Simulation summary

With LAK + Landauer transport, we obtain for O at the Σ9 (114)[1-10] symmetric tilt grain boundary in bcc Mo (interstitial, 2.37 solute atoms per nm²) (remark: the same calculation in r2SCAN missed its lab check on pure metals' clean boundaries; may not be converged) a specific resistance added to the clean boundary's of 0.101 fΩ m², a specific resistance of 1.06 fΩ m², a mean electron reflection probability of 55.6 % and a Landauer conductance per area of 0.5259 ×10¹⁵ S/m².
Calculations on F-decorated asymmetric Σ75 (3 4̄ 0)/(2 1̄1 10) GB (52.2°) in fcc Cu (lowest arrangement found, 4.17 solute atoms per nm²) with r²SCAN + Landauer transport (remark: this method missed its lab check on pure metals' clean boundaries; the solute changed the boundary's structure) yield a specific resistance added to the clean boundary's of 0.338 fΩ m², a specific resistance of 0.534 fΩ m², a mean electron reflection probability of 38.4 % and a Landauer conductance per area of 0.7194 ×10¹⁵ S/m².